DFT results

NaCrO₂ (space group C2/m) by DFT (PBEsol) => minimum first-shell distance around Cr 2.002 Å, longest center-to-vertex distance in the Cr coordination polyhedron 2.003 Å